Calculated properties

Crystal & System & Method & Highest harmonic frequency [1/cm] \\
\hline
aqueous [WO2(C2H2O3)(OH)2]²⁻ & distorted octahedral, singlet, ligand bound by 1 alcohol O and 1 carboxyl O; ligand, in any protonation state: glycolate & B3LYP-D4/C-PCM with no outer waters & 3806 \\
[WOF4(OH)]²⁻(aq) & octahedrally coordinated, doublet spin state & B3LYP-D4/C-PCM with no outer waters & 3766 \\
aqueous [Sn(C2H4NO2)2(OH)2] & distorted octahedral, singlet, ligand bound by 2 amine N and 2 carboxyl O; ligand, in any protonation state: glycinate & B3LYP-D4/C-PCM with no outer waters & 3786 \\
[Fe(C10H12N2O8)(OH)]²⁻(aq) & distorted pentagonal bipyramidal, sextet, ligand bound by 2 amine N and 4 carboxyl O; ligand, in any protonation state: ethylenediaminetetraacetate & B3LYP-D4/C-PCM with no outer waters & 3798 \\